Calculated properties

a-InGaZnO₄ model prepared by cooling at 3 K/ps, O atom (bonded to 3 In and 1 Ga; 2.75 Å from the defect) at an O vacancy (charge +2; the missing O was bonded to 3 Ga; nearest metals Ga at 1.7 Å, Ga at 2.1 Å, Ga at 2.7 Å, Ga at 2.7 Å and In at 3.3 Å) by r2SCAN meta-GGA (remark: such values missed their lab check; a learned potential made the glass; includes a lasting rearrangement of the glass) -> ¹⁷O C_Q 2.91 MHz, asymmetry ηQ of the quadrupole coupling tensor 0.36